r2SCAN predicts that Ti2SnGeO8 (space group Immm) has a transverse speed of sound in a polycrystal of 4.588 km/s and an elastic Debye temperature of 693.9 K.